Compound, Symmetry, System, Theory, Remark, Result
CuFe7C2, P4/mmm, -, LDA, -, density of states at the Fermi level 0.540 states/eV per atom; spin polarisation near the Fermi level -24.47 %; maximum local spin moment 2.950 μB
Ti2S3O, Amm2, +1.6% uniaxial strain along [010], r2SCAN, -, density of states at the Fermi level 0.065 states/eV per atom
CuZnSn2O6, R3, at a pressure of 4 GPa, PBE, -, density of states at the Fermi level 0.476 states/eV per atom; spin polarisation near the Fermi level -100 %; maximum local spin moment 0.633 μB
fcc Ru, -, -, LDA, -, density of states at the Fermi level 1.021 states/eV per atom; mean carrier speed at the Fermi energy 7.136 10⁵ m/s
Fe4Ni, C2/m, -, PBE, -, density of states at the Fermi level 0.849 states/eV per atom; spin polarisation near the Fermi level -24.50 %; maximum local spin moment 2.500 μB
Ta2VC3, P-3m1, -, r2SCAN, doubtful, density of states at the Fermi level 0.375 states/eV per atom
TiVSi2, Cmmm, -, PBE, -, density of states at the Fermi level 0.656 states/eV per atom
YB5C, P4mm, -, PBE, -, density of states at the Fermi level 0.258 states/eV per atom
InBi, Pmmn, -3% biaxial strain in the (001) plane, LDA, -, density of states at the Fermi level 0.461 states/eV per atom
TaNb, Cmmm, -, WC, -, density of states at the Fermi level 1.382 states/eV per atom; mean carrier speed at the Fermi energy 5.465 10⁵ m/s
L12 Pt3In, Pm-3m, -, PBEsol, -, density of states at the Fermi level 0.808 states/eV per atom; mean carrier speed at the Fermi energy 3.844 10⁵ m/s; VRH shear modulus G 76.37 GPa; Young's modulus (Voigt–Reuss–Hill average) 206.2 GPa; single-crystal elastic constant C11 300.3 GPa; single-crystal elastic constant C12 194.2 GPa
ordered Ti0.5Zr0.5Ge, P-6m2, -, LDA, -, density of states at the Fermi level 0.918 states/eV per atom; mean carrier speed at the Fermi energy 3.491 10⁵ m/s